First-principles data

At the PBEsol level, NaAgPtF6 (#149) shows a mean electronic relative permittivity of 2.698, a long-wavelength refractive index (mean over directions) of 1.642 and a birefringence (extraordinary less ordinary index) of -0.195.

At the SG4 level, MoPdGa (#187) shows a density of states within about 0.2 eV of the Fermi level of 1.269 states/eV per atom and a mean Fermi velocity of 2.435 10⁵ m/s.

According to HSE06, Nb2WAl3 (#166) has a calculated band gap of 0.00 eV.

At the r2SCAN level, CaGaAsO (P63mc) shows a density of 4.418 g/cm³, a mean distance to the nearest neighbour of 2.126 Å, a lattice constant a of 3.897 Å, a lattice constant c of 11.47 Å and a mean distance from the Ga site to its first shell of neighbours of 1.869 Å.

According to PBEsol, MnVCo6In4 (#12) has a formation energy of 0.06 eV/atom.

At the PET-OMAD-S (machine-learned potential) level, W3Zn2CdGe6 (#69) (remark: without LO-TO splitting) shows a highest zone-center phonon of 226 cm-1.

At the PBEsol level, Pb2SnS2Te (#164) (external pressure of 6 GPa) shows a volume of 24.9 Å³/atom.

According to HSE06, CaRuO4 (#88) has a lowest optical phonon at the zone centre (negative if imaginary) of 89.80 cm⁻¹.

According to HSE06, Ir2Hg5 (C2/m) has a bulk modulus of 90 GPa.

According to r2SCAN, Cs2RbTlCl4 (#139) (uniaxial strain ∥ [001]: +2%, transverse dimensions constant) (remark: without LO-TO splitting) has a highest zone-center phonon of 134 cm-1.

According to PBEsol, CsK2Ag3Sb2 (#166) (remark: doubtful) has a static dielectric constant of 13.2.

According to r2SCAN, TiW3 (#71) has a density of 15.71 g/cm³, a mean distance to the nearest neighbour of 2.714 Å, a lattice constant a of 3.160 Å, a lattice constant b of 4.440 Å, a lattice constant c of 9.033 Å and a mean distance from the Ti site to its 8 nearest neighbours of 2.764 Å.

At the PBEsol level, WRu2Ag (#63) shows a resistivity at 300 K of 62.5 μΩ cm.

According to r2SCAN, ScTaO4 (#119) (ε_[001] = -0.75%, uniaxial) has a mean transverse strain of 0.187 %.

According to MACE-MPA-0 (machine-learned potential), ZnCN2 (#122) (remark: without LO-TO splitting) has a highest zone-center phonon of 2106 cm-1.

According to WC, Ag7Cu (#69) has a lowest optical phonon at the zone centre (negative if imaginary) of 63.52 cm⁻¹.

According to HSE06, HgHfO3 (#167) has an electron effective mass of 0.38 m_e.

At the PBEsol level, Sc2TiN3 (#71) shows a resistivity at 300 K of 15.0 μΩ cm.

According to MACE-MPA-0 (machine-learned potential), LaPtN (#131) has a formation energy of -0.92 eV/atom.

According to PBEsol+DMFT, Co4SiGe (Imma) has a largest lasting moment of a d shell in the paramagnet of 0.419 μB, a largest instantaneous moment of a d shell of 1.449 μB and a mass enhancement of the quasiparticles of 1.687.

At the HSE06 level, InGa3N3As (Cm) (+1% biaxial strain in the (010) plane) shows a density of states within about 0.2 eV of the Fermi level of 0.034 states/eV per atom, an energy relative to the unstrained cell of 2.556 meV/atom and a mean in-plane stress, positive in tension of 2.782 GPa.

At the CHGNet 0.3.0 (machine-learned potential) level, Ba6InGaO10 (I-42m) (+3% biaxial strain in the (001) plane) shows an energy relative to the unstrained cell of 7.183 meV/atom and a mean in-plane stress, positive in tension of 2.002 GPa.

According to PBEsol, Hg2Ga2O5 (R3m) has a formation energy of -1.05 eV/atom.

At the PBEsol level, HfTaAl2 (#123) shows a volume of 17.2 Å³/atom.